Simulation summary

Within B1WC, Cd4Al3GaAs4S4 (R3m) (remark: doubtful: it includes the strain energy of another functional's geometry) is found to have an energy of mixing ΔE_mix (reference states: CdGaAsS and CdAlAsS, both in space group R3m) of 0.659 meV per atom. Cd2AlGaAs2S2 (Pm) was studied in r2SCAN+rVV10 (remark: doubtful: it includes the strain energy of another functional's geometry), where its energy of mixing ΔE_mix (reference states: CdGaAsS and CdAlAsS, both in space group R3m) equals 0.873 meV per atom. Within HSE06, Cd4AlGa3As4S4 (R3m) is found to have an energy of mixing ΔE_mix (reference states: CdGaAsS and CdAlAsS, both in space group R3m) of 0.521 meV per atom.